Simulation summary

Q: What does DD-RSH-CAM give for a silicon-for-antimony substitution (SiSb) in orthorhombic Sb2Se3 (at the 4c position, 5 × Se at ⟨d⟩ = 2.84 Å)?
A: The nearest-neighbour Si–Se distance, charge state +1 is 2.25 Å, the displacement of Si from the lattice site in charge state +1 is 1.01 Å, the nearest-neighbour Si–Se distance, charge state -1 is 2.41 Å and the displacement of Si from the lattice site in charge state -1 is 0.10 Å.

Task: estimate the r2SCAN ΔSCF on r2SCAN+rVV10 geometries result for a C atom (in C2H7GaN; bonded to 3 H and C) of the adsorbed product of the step N-GaEt2* + NH3 → N-GaEt(NH2)* + C2H6 (earlier: GaEt3 binds at N-H and loses Et as C2H6) on β-Si3N4 (0001) with surface densities of 6.0 nm⁻² for NH2 and 6.0 nm⁻² for NH (surface coverage 0.67 nm⁻²) (remark: its lab check passed, but had no case like this; the product may have lower forms).
Answer: C 1s BE (vs. E_vac of the adsorbate-free surface, one-point calibration to experiment) 288.88 eV